1. RuAgCsBr3Cl3 [P1]: DFT-PBEsol net moment 0.2 μB per atom
2. SnRuVTi [F-43m], (110) slab, film thickness 8.9 Å: DFT-HSE06 net moment 0.8 μB per atom
3. Pt2Pd3Co4Fe [Pmmm]: DFT-r2SCAN net moment 1.3 μB per atom
4. CuBa2Ge2O7 [P-421m], (100) slab, film thickness 8.5 Å: HISS net moment 0.1 μB per atom
5. MnIn2TeO8 [Cmmm], (010) slab, film thickness 10.4 Å: DFT-PBEsol net moment 0.2 μB per atom
6. Ni3CoNb2 [P63/mmc]: MVS net moment 0.8 μB per atom
7. uranium tetraaluminide [Imma]: DFT-PBEsol (remark: not the ground state) net moment 0.4 μB per atom
8. FePt2Zn [P4/mmm]: rVV10+SOC net moment 0.8 μB per atom
9. CuCeOTe [P4/nmm]: PBEsol+SOC net moment 0.2 μB per atom
10. VAg2BaS4 [I222]: mBEEF net moment 0.1 μB per atom
11. Mn2SSe2 [R-3m], 2D form, 1 layer thick: HSEsol net moment 1.6 μB per atom
12. tetragonal CoRh2Sb, (100) slab, film thickness 3.9 Å: DFT-HSE06 net moment 1.0 μB per atom
13. Sc2ZrTi3Mn2P4 [Cm]: DFT (LDA) net moment 0.3 μB per atom
14. Rb2LiCrI6, (10-10) film, about 14 Å thick (on the ordered crystal's own axes): DFT-PBEsol net moment 0.3 μB per atom
15. manganese disulfide [R-3m], 2D form, 4-layer stack: vdW-DF2 net moment 1.0 μB per atom
16. Mo2Ta5, film, in (0001) orientation,, around 13 Å thick, {111} surface in the parent cubic setting, substitutional V on the outermost Ta sites: DFT-HSE06 net moment 0.4 μB per atom